Calculated properties

compound; space group; case; functional; remark; surface energy [J/m2]; lab value
Sc2Cu2In; P4/mbm; (100) face, 14.3-Å-thick slab; HSE06; doubtful: it includes the strain energy of another functional's geometry; 1.50; -
YZrP2; R-3m; (10-10) face, 5.5-Å-thick slab; r2SCAN+D3(BJ); -; 2.24; -
ScCr2Te4; C2/m; (001) face, 18.4-Å-thick slab; SevenNet-0 (machine-learned potential); -; 0.62; -
Au; C2/m; (100) face, 8.9-Å-thick slab; HISS+SOC; doubtful: it includes the strain energy of another functional's geometry; 0.99; Au (Fm-3m): mean surface energy 1.37 J/m² (in ultra high vacuum or helium)